{"formula": "the reaction N2H4* → 2 NH2* on Ru(0001) precovered with 2.9 CH2CHCH2 per nm²", "case": "1.02 nm² cell", "xc": "optB88-vdW//rev-vdW-DF2", "remark": "the same calculation in rev-vdW-DF2 missed its lab check on clean surfaces' barriers", "energy barrier for the surface reaction from the adsorbed initial state [eV]": 0.37, "reverse activation energy relative to the separately adsorbed products [eV]": 2.32, "change in transition-state energy from the clean surface, with both energies relative to the gas [eV]": 0.68}
{"formula": "AlCl2* → AlCl* + Cl* on Al/Cu-terminated θ-CuAl2(101)", "xc": "optB88-vdW//rev-vdW-DF2", "remark": "the same calculation in rev-vdW-DF2 missed its lab check", "energy barrier for the surface reaction from the adsorbed initial state [eV]": 0.36}
{"formula": "the reaction SiH4* → SiH3* + H* on Ni/Si-terminated NiSi(111) precovered with 1.7 CH2CHCH2 per nm²", "case": "1.16 nm² cell", "xc": "RPBE//rev-vdW-DF2", "remark": "it may split as it lands; the reactant is unbound in this method, so this means little", "energy barrier for the surface reaction from the adsorbed initial state [eV]": 0.09}
{"formula": "reaction Cu(dmap)* → Cu* + dmap* on Al/Cu-terminated η2-CuAl(001) (axes b < c < a)", "case": "dmap: 1-dimethylamino-2-propoxide", "xc": "optB88-vdW//rev-vdW-DF2", "remark": "the same calculation in rev-vdW-DF2 missed its lab check; the surface itself rearranges; DFT didn't follow the whole path", "energy barrier for the surface reaction from the adsorbed initial state [eV]": 0.46}
{"formula": "CH2C(CH2)NH_ads → CH2C(CH2)N_ads + H_ads on aluminum-terminated NiAl(100)", "xc": "r2SCAN+rVV10//rev-vdW-DF2", "remark": "the same calculation in rev-vdW-DF2 missed its lab check", "energy barrier for the surface reaction from the adsorbed initial state [eV]": 1.39}
{"formula": "reaction Hf(NH3)CpCl* → Hf(NH2)CpCl* + H* on Hf/N-terminated HfN(100)", "xc": "optB88-vdW//rev-vdW-DF2", "remark": "the same calculation in rev-vdW-DF2 missed its lab check; the barrier may be too low, as DFT didn't follow the whole path", "energy barrier for the surface reaction from the adsorbed initial state [eV]": 0.74}
{"formula": "WOF4* → WOF3* + F* on the Si-terminated tetragonal WSi2(112) surface with 4.8 CH3/nm² preadsorbed", "case": "periodic surface cell of 1.24 square nanometres", "xc": "RPBE//rev-vdW-DF2", "remark": "the layer rearranges into a higher form than its reference, and a lower one may exist", "energy barrier for the surface reaction from the adsorbed initial state [eV]": 2.09, "Ea,app (from the gas-phase reactant) [eV]": 2.13}
{"formula": "Ir(CH3C(O)CHC(CH2)O)(C2H4)2(ads) → Ir(C2H4)2(ads) + CH3C(O)CHC(CH2)O(ads) on Ir(100)", "xc": "optB88-vdW//rev-vdW-DF2", "remark": "the same calculation in rev-vdW-DF2 missed its lab check; a bond is so stretched that an adsorbate may be little more than its pieces; the barrier may be too low, as DFT didn't follow the whole path", "energy barrier for the surface reaction from the adsorbed initial state [eV]": 0.22}
{"formula": "dissociation of adsorbed N2H4 into 2 adsorbed NH2 on Rh(111) at a Cp precoverage of 1.9 nm⁻²", "case": "periodic surface cell of 1.57 square nanometres", "xc": "RPBE//rev-vdW-DF2", "energy barrier for the surface reaction from the adsorbed initial state [eV]": 0.63, "reverse activation energy relative to the separately adsorbed products [eV]": 1.72}
{"formula": "the reaction CH3CHCH2* → CH2CHCH2* + H* on Si-terminated PtSi(011) (axes b < a < c) precovered with 15.8 Si per nm²", "case": "1.58 nm² cell", "xc": "optB88-vdW//rev-vdW-DF2", "remark": "the same calculation in rev-vdW-DF2 missed its lab check on clean surfaces' barriers; the surface itself rearranges; the barrier may be too high, as the path starts above the reactants' lowest state; the search may have missed a lower arrangement of the layer", "energy barrier for the surface reaction from the adsorbed initial state [eV]": 1.93}
{"formula": "loss of one I atom from adsorbed SiHI to the Co/Si-terminated CoSi2(110) surface, leaving SiH* and I*", "xc": "r2SCAN+rVV10//rev-vdW-DF2", "remark": "the same calculation in rev-vdW-DF2 missed its lab check", "energy barrier for the surface reaction from the adsorbed initial state [eV]": 0.22}
{"formula": "the reaction MoF3* → MoF2* + F* on Mo/Si-terminated tetragonal MoSi2(110)", "xc": "RPBE//rev-vdW-DF2", "energy barrier for the surface reaction from the adsorbed initial state [eV]": 0.74}